Computed values

PBEsol gives ordered W0.5Mo0.5N in P3m1 a formation energy per atom of -0.5 eV per atom.
SevenNet-l3i5 (machine-learned potential) gives HfO3Zn in Cm a formation energy per atom of -2.5 eV per atom.
MACE-MPA-0 (machine-learned potential) gives Mg2NbO4 in Imma a formation energy per atom of -2.7 eV per atom.
PBEsol gives O5ReY2 in P4/n a formation energy per atom of -2.9 eV per atom.